Simulation summary

According to DD-PBE0 on HSE06 geometries, Tc in an interstitial position (Tc_i) in diamond cubic Si (charge 0, spin 1/2, about D2d symmetry, nucleus: Si with 4 Si at 2.35 to 2.36 Å, 4.52 Å from the atom with the most spin, mean of 8 alike) (remark: sensitive to the k-mesh; the isotropic part lacks core polarization) has a ²⁹Si isotropic hyperfine coupling constant of -17.7 MHz and an anisotropic part b of the silicon-29 hyperfine interaction (where A∥ = a + 2b) of -0.74 MHz.